DFT results

lanthanum titanium nitride La2TiN3 (Immm, orthorhombic)
functional: DFT (r2SCAN)
largest atom-resolved magnetic moment: 0.21 μ_B
magnetic polarization J: 0.00 T
energy advantage of parallel spin alignment over the best alternative arrangement: -20 meV per magnetic atom

FeCoP (Pnma)
functional: DFT (r2SCAN)
largest atom-resolved magnetic moment: 2.15 μ_B
magnetic polarization J: 0.78 T
absolute value of the spin polarization at EF: 42 %
energy advantage of parallel spin alignment over the best alternative arrangement: 33 meV per magnetic atom

copper cobalt indium oxide CuCoInO4 (P1, triclinic)
functional: r2SCAN+U
remark: the magnetic order is undecided
largest atom-resolved magnetic moment: 2.80 μ_B
magnetic polarization J: 0.08 T
absolute value of the spin polarization at EF: 25 %
energy advantage of parallel spin alignment over the best alternative arrangement: -37.5 meV per magnetic atom

scandium nitride Sc3N (C2/m, monoclinic)
functional: DFT (r2SCAN)
largest atom-resolved magnetic moment: 0.59 μ_B
magnetic polarization J: 0.00 T
absolute value of the spin polarization at EF: 0.00 %
energy advantage of parallel spin alignment over the best alternative arrangement: -8 meV per magnetic atom

barium manganese oxide Ba2MnO3 (C2/c, monoclinic)
functional: r2SCAN+U
largest atom-resolved magnetic moment: 3.85 μ_B
magnetic polarization J: 0.00 T
energy advantage of parallel spin alignment over the best alternative arrangement: -91 meV per magnetic atom

BiIr2O7 (Imma)
functional: r2SCAN+rVV10
remark: the magnetic order is undecided
largest atom-resolved magnetic moment: 0.21 μ_B
magnetic polarization J: 0.00 T
absolute value of the spin polarization at EF: 0.00 %
energy advantage of parallel spin alignment over the best alternative arrangement: -3 meV per magnetic atom

CrRuAl3 (Cmcm)
functional: DFT (r2SCAN)
largest atom-resolved magnetic moment: 2.92 μ_B
magnetic polarization J: 0.00 T
absolute value of the spin polarization at EF: 0.00 %
energy advantage of parallel spin alignment over the best alternative arrangement: -17 meV per magnetic atom

CaFe2(CO3)4 (P-1, triclinic)
functional: r2SCAN+U
largest atom-resolved magnetic moment: 4.03 μ_B
magnetic polarization J: 0.00 T
energy advantage of parallel spin alignment over the best alternative arrangement: -11.2 meV per magnetic atom